Simulation summary

At the rev-vdW-DF2 level, the reaction Ir(EtCp)(chd)* + O* → Ir(cyclo[C(CH2CH2)CHCHCHCH])(chd)* + OH* on Ir(100) (chd: 1,3-cyclohexadiene) shows a C-H distance in the transition state (breaking bond) of 1.37 Å, a H-O distance in the transition state (forming bond) of 1.35 Å, a magnitude of the transition state's imaginary frequency (rigid slab) of 1506 cm-1, a net Bader charge on the adsorbate in the transition state of -0.54 e and a zero-point correction to the forward barrier of -0.22 eV.

According to DFT-HSE06, the calcium-nitrogen pair ($\mathrm{Ca_{Hf}}$–$\mathrm{N_{O}}$) in m-HfO$_2$ (charge -2, spin 1/2, on the O site with 4 Hf at a mean 2.20 Å, about C1 symmetry, nucleus: O with 3 Hf at 2.04 to 2.17 Å, 2.77 Å from the atom with the most spin) has a net p spin on the atom (in its PAW sphere) of 0.027 electrons.

At the r²SCAN-D4/SMD//B3LYP-D4 level, the breaking of the Si-C bond by H2O attack on Si(OH)$_3$-CH$_3$ (a molecular model of low-k organosilicate) in aqueous media (dissociative pathway, +6 explicit H2O, plain water) (remark: this method missed its lab check) shows a Gibbs energy barrier at 25 °C (largest rise from the reactants or any minimum reached first) of 168.3 kJ/mol and a log10 of the Eyring rate per bond in s⁻¹ (25 °C, in pure water) of -16.7.

At the r²SCAN on HSE06 geometries level, the aluminum-oxygen pair ($\mathrm{Al_{C}}$–$\mathrm{O_{C}}$) in diamond (C) (charge 0, spin 1/2, about Cs symmetry, nucleus: Al with 1 O at 1.71 Å and 3 C at 1.77 to 1.80 Å, part of the defect, 2.66 Å from the atom with the most spin) (remark: the isotropic part lacks core polarization) shows an isotropic ²⁷Al hyperfine coupling a of -3.34 MHz and an axial ²⁷Al hyperfine coupling b (A∥ = a + 2b) of 1.16 MHz.

At the DFT-HSE06 level, the hafnium-vacancy pair ($\mathrm{Hf_{La}}$–$\mathrm{V_{O}}$) in A-type La$_2$O$_3$ (charge 0, spin 1/2, on the O site with 4 La at a mean 2.39 Å, about Cs symmetry, nucleus: La with 7 O at 2.36 to 2.70 Å, 3.76 Å from the atom with the most spin) (remark: hardly checked against measurements for such a metal; this charge is never the stable one; the orbital term is left out, and may be large; the isotropic part lacks core polarization) shows an isotropic ¹³⁹La hyperfine coupling a of 14.1 MHz and an axial ¹³⁹La hyperfine coupling b (A∥ = a + 2b) of 1.86 MHz.

At the DFT-HSE06 level, the beryllium-vacancy pair ($\mathrm{Be_{Ga}}$–$\mathrm{V_{Ga}}$) in wurtzite GaN in P6$_3$mc, hexagonal (charge -1, spin 3/2, about C1 symmetry, nucleus: Ga with 4 N at 1.92 to 1.95 Å, 5.23 Å from the atom with the most spin) (remark: the isotropic part lacks core polarization) shows an isotropic ⁶⁹Ga hyperfine coupling a of -33.7 MHz and an axial ⁶⁹Ga hyperfine coupling b (A∥ = a + 2b) of 0.28 MHz.

At the r²SCAN+rVV10 level, the etch step CCl4(g) → CCl3 (on 2 Ti) + Cl (on 1 Ti), where the CCl3 is held only through its Cl, with no bond from its C to the surface (CCl4 breaking its C-Cl bond) on TiO$_2$ termination of the clean tetragonal SrTiO$_3$(001) surface (simulation cell with a 1.21 nm² cross-section parallel to the surface) (remark: the saddle may be that of another motion) shows a Bader charge of the reacting Ti atom at the transition state of 2.30 e, a Bader charge of the reacting O atom at the transition state of -1.20 e, a Bader charge of the reacting C atom at the transition state of 0.44 e and a Bader charge of the reacting Cl atom at the transition state of -0.63 e.

According to binary-encounter-Bethe (BEB) theory on G0W0 levels//ωB97X-D3(BJ), gaseous BBr2 (name: boron dibromide) (remark: not checked against measurements) has a total electron-impact ionization cross section at 10 eV of 0.147 Å², a total electron-impact ionization cross section at 12 eV of 0.539 Å², a total electron-impact ionization cross section at 15 eV of 2.13 Å², a total electron-impact ionization cross section at 20 eV of 4.79 Å², a total electron-impact ionization cross section at 30 eV of 7.99 Å² and a total electron-impact ionization cross section at 50 eV of 10.1 Å².

At the transition-state theory on HSE06-D3(BJ)//r²SCAN+rVV10 level, the etch step (*Si)2(*SiH)Si• + HBr(g) → (*Si)2(*SiH)SiBr + H(g) (the dangling bond taking Br from HBr) on (100) silicon with a 2×1 dimer reconstruction and every dimer atom singly H-terminated (computational cell spanning 1.18 nm² in the surface plane) (remark: this method missed its lab check on barriers; semilocal DFT tends to lower or remove radicals' barriers) shows a log10 of the rate of crossing the barrier in s⁻¹ (from the gas at 1 Torr, per free site, 25 °C) of 0.2, a log10 of the rate of crossing the barrier in s⁻¹ (from the gas at 1 Torr, per free site, 250 °C) of 1.9, a log10 of the rate of crossing the barrier in s⁻¹ (from the gas at 1 Torr, per free site, 600 °C) of 3.0, a log10 of the rate constant of crossing the barrier in s⁻¹ (from the adsorbed state, 25 °C) of 4.3, a log10 of the rate constant of crossing the barrier in s⁻¹ (from the adsorbed state, 250 °C) of 8.4 and a log10 of the rate constant of crossing the barrier in s⁻¹ (from the adsorbed state, 600 °C) of 10.6.

At the rev-vdW-DF2 level, additional O adatom on Mo(321) already carrying 18.9 O atoms/nm² (1.11 nm² of surface per periodic cell) (remark: the surface itself rearranges; the layer rearranges into a higher form than its reference, and a lower one may exist; an adsorbed state may be short-lived; the layer has a lower arrangement that the search missed; may include a further rebuilding of the surface) shows a shortest bond from adsorbate O to surface Mo of 1.99 Å.

According to DFT-HSE06, the scandium-titanium pair ($\mathrm{Sc_{Al}}$–$\mathrm{Ti_{Al}}$) in wurtzite AlN in P6$_3$mc, hexagonal (charge-state-specific ground-state geometry) (remark: not checked against measurements) has a lowest principal value of the elastic dipole (positive if it expands the crystal) (charge -1, Fermi level at the valence band top) of 3.1 eV, a middle principal value of the elastic dipole (positive if it expands the crystal) (charge -1, Fermi level at the valence band top) of 26.2 eV and a highest principal value of the elastic dipole (positive if it expands the crystal) (charge -1, Fermi level at the valence band top) of 26.9 eV.

At the r²SCAN+rVV10 level, the reaction Zn-O-H* + ZrCl4 → Zn-O-ZrCl3* + HCl (next cycle's ligand exchange; following O-H* + ZnMe2 → O-ZnMe* + CH4 and then O-ZnMe* + H2O → O-Zn(OH)* + CH4; the grafted Zn is bonded to one O and one OH of the surface) on α-cristobalite SiO$_2$(101) at a hydroxyl coverage of 4.9 nm⁻² (one OH per silanol Si) (calculated in a cell of 1.63 square nanometers) shows a length of the new Zr-O bond in the product of 1.83 Å.

According to PBEsol ΔSCF on r²SCAN+rVV10 geometries, an O atom (in C3H9NOZr; bonded to H and Zr, and to Zr of the surface) of the adsorbed product of the step (O)2Zr(NEtMe)2* + H2O → (O)2Zr(NEtMe)(OH)* + HNEtMe (earlier: Zr(NEtMe)4 binds at O-H and loses NEtMe as HNEtMe, then the grafted group loses NEtMe as HNEtMe to another O-H) on hydroxylated monoclinic ZrO$_2$(-111) surface (4.5 bridging OH/nm²) (at a coverage of 0.75/nm²) (remark: its lab check passed, but had no case like this; the product may have lower forms) has a core-level O 1s binding energy (from the vacuum level of the adsorbate-free surface, calibrated to one measured line) of 535.99 eV and a core-level O 1s binding-energy shift (relative to the substrate's own line) of 1.16 eV.

According to DFT-r2SCAN, one hydrogen atom introduced into the amorphous W$_2$C structure (ensemble mean over cells, highest-energy saddle on the easiest percolating route) (remark: a learned potential made the glass) has a distance from H to the nearest host atom of 1.76 Å and a coordination number of H of 3.

According to LAK ΔSCF on r²SCAN geometries, a Ti atom (bonded to 1 O at 2.05 Å and 5 N at 2.08 to 2.15 Å; bonded to the added O; 4.2 Å into the electrode from the electrode's other outer plane) at interstitial O (2.4 Å into the electrode from the electrode's outer plane) in a stack of monoclinic ZrO2(010) between TiN(001) electrodes with 5.5 more O per nm² (remark: atoms' shifts narrowly missed their lab check; one small model of the interface; includes a wider rearrangement of the stack; atoms move off their sites) has a core-level Ti 2p3/2 binding energy (from the Fermi level, calibrated to one measured line) of 455.01 eV and a core-level Ti 2p binding-energy shift (relative to the mean line inside the electrode without the defect) of 0.09 eV.

According to ωB97X-D3(BJ), the transition state of the gas-phase protolysis Mo(CH2CHCH2)Cp(CO)2 + HBr → MoCpBr(CO)2 + CH3CHCH2 (S = 0 pathway) has a Mo-C distance (breaking bond) of 2.17 Å, a Mo-C Mayer bond order (breaking bond) of 1.79, a H-Br distance (breaking bond) of 1.89 Å, a H-Br Mayer bond order (breaking bond) of 0.45, a Mo-Br distance (forming bond) of 3.76 Å and a Mo-Br Mayer bond order (forming bond) of 0.12.

At the HSE06 on r²SCAN+rVV10 geometries level, Pca2₁ Hf$_{0.5}$Zr$_{0.5}$O$_2$ with 3.12% Be on cation sites, compensated by vacancies on 1.56% of O sites (-2% biaxial strain relative to the polar phase's (001) plane, lowest-energy orientation for this phase, one Zr$_{16}$Hf$_{15}$BeO$_{63}$ SQS cell) (remark: not checked against measurements) shows an energy relative to the polar Pca21 film of -28.8 meV per formula unit.

At the RPBE on r²SCAN geometries level, gallium interstitial migration in TaN in P-62m, hexagonal (remark: not checked against measurements) shows a migration barrier (along [001]) of 2.96 eV, a upper bound on the migration barrier (in all three dimensions) of 3.06 eV, an energy of the true interstitial above the lowest form, where it takes a host atom's site of 1.73 eV and a migration barrier as a true interstitial, never resting on a host atom's site of 1.23 eV.

According to rev-vdW-DF2, the band of the umbrella of CH3 bonded to In (2 modes per cell) at the reacting site after the step InMe3 → InMe2* + Me* on clean Ru(0001) surface (cell covering 1.0 square nanometres) (remark: such values missed their lab check in r2SCAN+rVV10; the product may have lower forms) has a harmonic wavenumber (intensity-weighted mean) of 1096 cm-1.

According to rev-vdW-DF2, the reaction CHCO* → CH* + CO* on Al/Ru-terminated RuAl(110) (remark: not checked against measurements) has a reaction energy (each species adsorbed separately) of -1.23 eV.

At the HSE06 on r²SCAN geometries level, an O atom (neighbours Zn at 1.99 Å (which has 5 O), In at 2.15 Å (6 O), In at 2.16 Å (5 O); 3.19 Å from the defect) at an O vacancy with one H 3.6 Å away (charge 0; as H on metal; the missing O was bonded to 1 In, 1 Ga and 2 Zn; the metals nearest to the vacant site are In at 2.0 Å, In at 2.0 Å, Zn at 2.1 Å, Ga at 2.6 Å and Zn at 3.3 Å) in amorphous mixed oxide of indium, gallium and zinc in the atomic proportions 1:1:2 (remark: not checked against measurements; a learned potential made the glass; it may ionize in a larger cell; this form is never the stable one in HSE06) shows an isotropic ¹⁷O hyperfine coupling of -47.8 MHz, a principal ¹⁷O hyperfine value (smallest in size) of -40.5 MHz, a principal ¹⁷O hyperfine value (middle in size) of -40.6 MHz and a principal ¹⁷O hyperfine value (largest in size) of -62.4 MHz.

According to PBEsol on r²SCAN geometries, Ta migration by the vacancy mechanism in RhAl in Pm-3m (on Rh's site, paired with a vacancy of Rh, rich limits set by the pure elements or spontaneous vacancies, ignoring other compounds) (remark: the same calculation in r2SCAN missed its lab check; an upper bound; diffusion in real samples may be far faster) has an activation energy of diffusion with equilibrium vacancies (Rh-rich) of 5.39 eV and an activation energy of diffusion with equilibrium vacancies (Al-rich) of 3.46 eV.

At the RPBE level, defect-free fcc Cu (mode I loading normal to (114) at 0 K, fixed cross-section, no shear, slip suppressed by the minimum cell size, tension positive) shows a normal stress (at 18% strain) of 16.3 GPa, a normal stress (at 21% strain) of 17.2 GPa, a normal stress (at 24% strain) of 17.8 GPa, a normal stress (at 27% strain) of 18.1 GPa, a normal stress (at 30% strain) of 18.1 GPa and a normal stress (at 31.5% strain) of 18.1 GPa.

According to DFT-r2SCAN, a Ga atom (with a share of the trapped electrons; neighbours O at 1.87, 1.88 and 1.97 Å; nearest metal In at 2.67 Å; 1.79 Å from the defect) at an O vacancy holding one H (charge -1; as H on metal; the missing O was bonded to 1 In and 2 Ga; nearest metals In at 1.8 Å, Ga at 1.8 Å, Ga at 2.4 Å, Zn at 2.8 Å and In at 2.9 Å) in amorphous In-Ga-Zn oxide (In:Ga:Zn = 2:3:1) (remark: such values missed their lab check; a learned potential made the glass; metals trap two of the electrons, and in HSE06 such forms are almost never as stable as charge +1) has a quadrupole coupling C_Q of ⁷¹Ga of 18.0 MHz and a field-gradient asymmetry η of 0.40.

According to ωB97M-V/SMD//B3LYP-D4, the aqueous cleavage of the Ge-H bond of GeH(SiH3)2-H (a cluster model of SiGe) by HF2⁻ with NH4⁺ (3 further explicit waters, etchant at 1 mol/L, its parts already together, direct path with no adduct) (remark: this method missed its lab check; the change with temperature is unreliable; ωB97M-V's barriers for Ge and SiGe are far above those from measured etch rates) has a Gibbs energy barrier at 80 °C (largest rise from the reactants or any minimum reached first) of 142.2 kJ/mol and a log10 of the Eyring rate per bond in s⁻¹ (80 °C, 1 mol/L of preassociated etchant) of -8.2.

According to LAK ΔSCF on r²SCAN geometries, an In atom (with a share of the trapped electrons; neighbours O at 2.15, 2.17, 2.18 and 2.23 Å; nearest metal In at 2.96 Å; 3.28 Å from the defect) at interstitial H (charge -1; as a hydroxyl; nearest metals Ga at 2.4 Å, In at 2.5 Å, In at 2.6 Å, Ga at 3.1 Å and In at 3.2 Å) in amorphous indium gallium oxide with an atomic In:Ga ratio of 1:1 (remark: not checked against measurements; a learned potential made the glass; metals trap two of the electrons, and in HSE06 such forms are almost never as stable as charge +1; includes a lasting rearrangement of the glass; without the cell's charged background, about 0.2 eV higher per unit of positive charge) has a core-level In 3d binding-energy shift (relative to its element's mean in the defect-free film) of 0.03 eV.

According to DFT (LDA), HfO$_2$:(Mg,Mo) in the polar Pca2₁ phase, on 6.25% and 6.25% of cation sites respectively (zero external stress, random alloy modelled by one Hf$_{28}$Mg$_2$Mo$_2$O$_{64}$ SQS) (remark: not checked against measurements) has a Hill bulk modulus of 217 GPa and a Hill shear modulus of 110 GPa.

At the r²SCAN-D4//ωB97X-D3(BJ) level, the gas-phase abstraction Cu(Me-amd) + Cl → Cu(CH3NC(CH3)NCH2) + HCl (Me-amd: N,N'-dimethylacetamidinate) (remark: the same calculation in ωB97M-V missed its lab check on transition metals' reaction enthalpies) shows a reaction enthalpy at 298 K of -138.8 kJ/mol.

According to HSE06 on r²SCAN geometries, an O atom (neighbours Ga at 1.87 Å (which has 4 O), Ga at 1.90 Å (5 O), Ga at 1.91 Å (3 O); 4.31 Å from the defect) at an O vacancy holding one H (charge 0; as H on metal; the missing O was bonded to 2 Ga and 2 Zn; nearest metals Zn at 1.9 Å, Ga at 2.0 Å, Zn at 2.4 Å, Ga at 2.4 Å and Zn at 3.4 Å) in amorphous gallium zinc oxide with an atomic Ga:Zn ratio of 2:1 (remark: not checked against measurements; a learned potential made the glass; it may ionize in a larger cell; this form is never the stable one in HSE06) has an isotropic ¹⁷O hyperfine coupling of -131 MHz, a principal ¹⁷O hyperfine value (smallest in size) of -116 MHz, a principal ¹⁷O hyperfine value (middle in size) of -117 MHz and a principal ¹⁷O hyperfine value (largest in size) of -161 MHz.

According to G0W0@ωB97X-D3(BJ)//ωB97X-D3(BJ), gaseous SnF(hmds) (name: (bis(trimethylsilyl)amido)fluorotin) (remark: not checked against measurements) has a binding energy of occupied level 20 (counted from the highest, with levels of like energy grouped) of 22.9 eV, a binding energy of occupied level 21 (counted from the highest, with levels of like energy grouped) of 24.8 eV and a binding energy of occupied level 22 (counted from the highest, with levels of like energy grouped) of 34.2 eV.

According to rev-vdW-DF2, Ni(PF$_3$)$_4$ adsorbed on the PF$_3$-precovered (1.8 nm⁻²), Al/Ni-terminated NiAl(110) surface (1.64 nm² of surface per periodic cell) (remark: this method missed its lab check on clean surfaces) has an adsorption energy (negative if bound) of -0.57 eV and a change in adsorption energy from the clean surface (positive if weaker) of -0.12 eV.

According to r²SCAN+rVV10, ZrO$_2$:(Ba,Nb) in the polar Pca2₁ phase, on 3.12% and 6.25% of cation sites respectively (zero stress, single Zr$_{29}$Nb$_2$BaO$_{64}$ SQS, homogeneous polarization switching via Pbcm, O ions crossing the cation planes) (remark: this method missed its lab check; real films switch at far lower fields) has an intrinsic coercive field from the path's steepest slope (forward) of 13.3 MV/cm and an intrinsic coercive field from the path's steepest slope (backward) of 14.1 MV/cm.